First-principles data

crystal & space group & case & functional & result \\
\hline
MgCu$_{2}$O$_{4}$ & #74 & N incorporated on the O sublattice (next to 2 Cu and 2 Mg), 6.25% N doping & PBEsol+DMFT & largest screened d-shell local moment in the paramagnetic phase 0.531 μB; maximum instantaneous local moment of a d shell 1.004 μB \\
MnNi$_{2}$Ga$_{3}$ & #123 & - & PBEsol & computed bandgap 0.00 eV \\
Ca$_{2}$Mg$_{2}$Ag$_{3}$Au$_{5}$In$_{4}$ & #8 & - & PBEsol & average nearest-neighbor distance around Au (CN = 11) 3.043 Å; average nearest-neighbor distance around Ag (CN = 11) 3.019 Å \\
Co$_{3}$AlSi$_{5}$(110) slab & #15 & 9.7 Å thick film & r²SCAN+rVV10 & electron work function 4.79 eV \\